Calculated properties

alpha-Mg3Bi2 (P-3m1) | r2SCAN+rVV10 | magnetic moment per atom 0.00 μB/atom
LuCr2Ga4 (I4/mmm), (301) surface | DFT (PBEsol) | surface energy γ 1.55 J m⁻²
(201) orthorhombic RbOCN surface (Pbcm, no. 57) | r2SCAN+rVV10 | surface energy γ 0.31 J m⁻²
rhombohedral CdMn2UO6 (R3, no. 146) | r2SCAN+U | shear modulus 38 GPa | elastic modulus 103 GPa
orthorhombic Sr2Lu2O5 (Pbam, no. 55), no spin | DFT (r2SCAN) | calculated VBM–CBM gap 3.54 eV
(0001) rhombohedral Sb2TeSe2 surface (R-3m, no. 166) | r2SCAN+rVV10 | E_vac − E_VBM 5.41 eV
tetragonal BeP2N4 (I-4, no. 82) | hybrid DFT (HSE06) | calculated VBM–CBM gap 4.39 eV
hexagonal FeNi6B3 (P6_3mc, no. 186) | DFT (PBEsol) | calculated density 8.20 g/cm^3 | energy relative to the most stable decomposition products 50 meV per atom | D(E_F) 0.61 per eV per atom
(110) cubic Pd2NiIn surface (Fm-3m, no. 225), no spin | DFT (PBEsol) | work function Φ 4.76 eV
Sc2S5 (C2/c) | r2SCAN+rVV10 | ΔE_f -1.52 eV/atom
monoclinic Sc2Ti3IrO12 (P2, no. 3) | r2SCAN+U | largest local moment 1.01 Bohr magnetons | magnetization 0.00 T | energy gain of the FM state over the most stable alternative spin configuration -55 meV per magnetic atom
cubic HgCd3Te4 (P-43m, no. 215) | hybrid DFT (HSE06) | calculated VBM–CBM gap 1.12 eV [measured: Cd0.75Hg0.25Te (alloy, F-43m): optical gap 1.15 eV (film, electrodeposited as x = 0.72, annealed at 300 C with Hg loss, optical absorption)]
Ca7Ni13 (P-6m2), (10-11) surface | DFT (r2SCAN) | surface energy γ 1.18 J m⁻²
tetragonal DyMn4Si2 (P4_2/mnm, no. 136) | DFT (r2SCAN) (remark: 4f moments left out) | largest local moment 3.41 Bohr magnetons | magnetization 0.00 T | Fermi-level spin polarization magnitude 0.00 %
monoclinic Y2Zr4O11 (Cm, no. 8) | diffusion Monte Carlo on cohesion (with LDA's fixed nodes, against r2SCAN) | DMC correction to E_coh 0.12 eV/atom
(100) tetragonal MgPd8Pt71 surface (P4/m, no. 83) | DFT (r2SCAN) | surface energy γ 2.06 J m⁻²
SrTcO3 (Pnma) | hybrid DFT (HSE06) | calculated E_g (direct) 2.72 eV | calculated density 6.32 g/cm^3 | energy relative to the most stable decomposition products -56 meV per atom
BaCaSn2Sb4 (Cmme) | DFT (r2SCAN) | atomic volume 31.9 Å³/atom
rhombohedral NbV2C2 (R-3m, no. 166) | PBEsol+DMFT at 600 K with a fixed double counting | magnetic-ion contribution to the states at the poorer edge of the DMFT gap (0 if there is no gap or a wide band sets it) 0.00 %
V2OS2 (I4/mmm) | r2SCAN+D4 | atomic volume 16.5 Å³/atom
hexagonal HfNbMn4 (P6_3mc, no. 186), double counting: fixed, bands: r2scan, kelvin: 600 | r2SCAN+DMFT at 600 K with a fixed double counting, paramagnetic | E_g (DMFT, paramagnetic) 0.0 eV | DMFT long-time local moment along one axis in the paramagnetic state, maximum over sites 1.04 Bohr magnetons | maximum instantaneous local moment along a single axis (DMFT) 2.32 Bohr magnetons
triclinic AgCuPdO2 (P-1, no. 2) | DFT (r2SCAN) | calculated density 8.04 g/cm^3 | energy relative to the most stable decomposition products 42 meV per atom | atomisation energy per atom 3.84 eV/atom | D(E_F) 0.12 per eV per atom
WNF (P63cm) | DFT (r2SCAN) | magnetic moment per atom 0.00 μB/atom
Li2Fe2Ru2O9 (P3c1) | DFT (r2SCAN) | atomic volume 9.8 Å³/atom
(211) tetragonal Ga2SnTe surface (I-42d, no. 122) | r2SCAN+rVV10 | surface energy γ 0.64 J m⁻²
trigonal Fr2SrCdAt6 (P-3m1, no. 164) | hybrid DFT (HSE06) | calculated VBM–CBM gap 2.31 eV
triclinic CuIn3Si2 (P-1, no. 2) | DFT (r2SCAN) | ΔE_f 0.03 eV/atom
cubic YF3 (Pm-3m, no. 221) | DFT (r2SCAN) | magnetic moment per atom 0.00 μB/atom
triclinic GaSn2O3(BO3) (P-1, no. 2) | r2SCAN+rVV10 | ΔE_f -2.03 eV/atom
tetragonal Ca2MgMn2P2O2 (I4/mmm, no. 139) | DFT (r2SCAN) | largest local moment 3.95 Bohr magnetons | magnetization 0.74 T
trigonal HgZn2In4Se9 (P3m1, no. 156) | r2SCAN+rVV10 (remark: without spin-orbit coupling) | calculated VBM–CBM gap 0.00 eV
triclinic BaCu3PSe5 (P1, no. 1) | DFT (r2SCAN) | calculated density 5.19 g/cm^3 | energy relative to the most stable decomposition products 57 meV per atom | atomisation energy per atom 3.62 eV/atom | D(E_F) 0.29 per eV per atom